Calculated properties

According to ωB97M-V/C-PCM//B3LYP-D4, the aqueous cleavage of the Si-O bond of Si(OSi(OH)3)2F-OSi(OH)3 (a cluster model of SiO2) by HF2⁻ (1 M etchant, 3 more waters treated explicitly, associative channel) (remark: this method missed its lab check) has a Gibbs free energy barrier at 25 °C (largest rise from the reactants or any preceding minimum) of 58.0 kJ/mol and a log₁₀(k_TST/s⁻¹) per bond (25 °C, [etchant] = 1 M) of 2.6.
According to DD-PBE0 on HSE06 geometries, a nearest-neighbor V_O–Si_Al pair in α-aluminium oxide [R3̄c, #167] (q = -2, S = 1/2, approximately C1 symmetry) has a total spin population on the Al atoms of 0.11 electrons, a total spin population on the O atoms of 0.30 electrons and a total spin population on the Si atoms of 0.59 electrons.
According to rev-vdW-DF2, cyclo[CH₂CH₂CH₂CHCH]* on Ni-terminated δ-Ni₂Si(100) (b < a < c setting) (remark: this method missed its lab check) has an adsorption energy ΔE_ads (exothermic negative) of -1.57 eV and a formation energy ΔEf with respect to gaseous CH₄ and H₂ of 3.24 eV.
At the DFT-r2SCAN level, the Σ51 (117)[1-10] symmetric tilt grain boundary in diamond-cubic C (remark: from thin grains and few k-points, so it can be tenths of an eV off; a lower structure may exist; the cell has a built-in field) shows a computed Eg of 4.04 eV.
According to ωB97M-V/SMD//B3LYP-D4 with 12 explicit outer waters plus a DLPNO-CCSD(T) correction found without them, the formation of [Pd(C₂H₃N₃)(H₂O)₃]²⁺ from [Pd(H₂O)₄]²⁺ and C₂H₃N₃ in aqueous solution with release of H₂O (ligand, in any protonation state: 1,2,4-triazole) (remark: the same calculation in ωB97M-V/SMD missed its lab check; the method's mean absolute error on like measurements is 2.3 log units; a structure keeps a stray imaginary mode) has a log10 of the association constant at 25 °C of 10.2.
According to r²SCAN+rVV10, polar orthorhombic (Pca21) Hf0.5Zr0.5O2 with Al on 6.25% of the cation sites, Ce on 3.12% of the cation sites and compensating vacancies on 1.56% of the O sites (stress-free, one quasi-random Zr15Hf14Al2CeO63 cell, uniform polarization reversal through the tetragonal structure) (remark: the tetragonal structure is distorted) has a transition-state volume per cation of 33.66 Å3 and a computed VBM–CBM gap (at the transition state) of 2.21 eV.
According to DFT-r2SCAN, an In atom (with a share of the trapped electrons; neighbours O at 2.10, 2.17 and 2.28 Å; nearest metal Ga at 2.66 Å; 1.72 Å from the defect) at an O vacancy holding one H (charge -1; as H on metal; the missing O was bonded to 1 In, 2 Ga and 1 Zn; nearest metals Ga at 1.3 Å, In at 1.7 Å, Zn at 2.7 Å, Ga at 3.1 Å and Zn at 3.3 Å) in amorphous In-Ga-Zn-O (In:Ga:Zn = 2:1:3) (remark: not checked against measurements; a learned potential made the glass; metals trap two of the electrons, and in HSE06 such forms are almost never as stable as charge +1; without the cell's charged background, about 0.2 eV higher per unit of positive charge; with the core hole its sign may differ) has an In 1s binding energy shift in the initial-state approximation, relative to the In mean in the pristine film of 0.33 eV and an initial-state indium 1s core-electron binding energy minus that of the same atom without the defect of -0.07 eV.
According to DFT-r2SCAN, vacancy-trapped nitrogen in iridium [Fm3̄m, #225] (equilibrium vacancies, 1 bar N₂, compound formation excluded) (remark: not checked against measurements) has a base-10 logarithm of the solid solubility of nitrogen at 100 °C in atoms per matrix atom of -54.6, a base-10 logarithm of the solid solubility of nitrogen at 400 °C in atoms per matrix atom of -31.8 and a base-10 logarithm of the solid solubility of nitrogen at 800 °C in atoms per matrix atom of -21.2.
At the RPBE level, silicon dioxide [P3₁21, #152] (alpha-quartz form, pure shear stress on (0001) along [1̄21̄0], cell otherwise relaxed) (remark: the indices depend on the axes' setting, which may be turned 180° about c from the usual one; past the first instability in r2SCAN) shows a Cauchy shear stress at 14% shear strain of 7.77 GPa, a Cauchy shear stress at 17.5% shear strain of 10.3 GPa, a Cauchy shear stress at 21% shear strain of 12.7 GPa and a Cauchy shear stress at 24.5% shear strain of 14.9 GPa.
According to HSE06 ΔSCF on r²SCAN+rVV10 geometries, an F atom (bonded to Hf of the surface) of reacted XeF2 (split into Xe (on Hf) and 2 × F (on Hf)) on hydroxylated monoclinic HfO₂(1̄11) surface (2.3 terminal OH/nm², 2.3 bridging OH/nm²) (surface coverage 0.76 nm⁻²) (remark: not checked against measurements; other products may be lower) has a F 1s binding energy minus that of F bonded to Xe in gaseous XeF₂ of -2.61 eV.
At the r²SCAN on HSE06 geometries level, interstitial F next to interstitial O in 4H-SiC [P63mc] (4H polytype, charge 0, spin 1/2, about Cs symmetry, nucleus: F with 2 Si at 1.80 to 2.06 Å, part of the defect, 2.09 Å from the atom with the most spin) (remark: this charge is never the stable one; in a test radical the isotropic part was over 25% off the all-electron value) shows an isotropic part of the fluorine-19 hyperfine coupling of 194 MHz and a ¹⁹F axial hyperfine parameter (A∥ − a_iso)/2 of 67.1 MHz.
According to DFT-r2SCAN, an O atom (bonded to 1 In and 2 Ga; 3.85 Å from the defect) at interstitial H (charge +1; as a hydroxyl; nearest metals Ga at 2.2 Å, Ga at 2.5 Å, Ga at 2.7 Å, In at 2.8 Å and Ga at 3.3 Å) in amorphous In-Ga-Zn-O (In:Ga:Zn = 2:2:1) (remark: such values missed their lab check; a learned potential made the glass) has a ¹⁷O C_Q of 5.37 MHz and a quadrupole asymmetry parameter η of 0.43.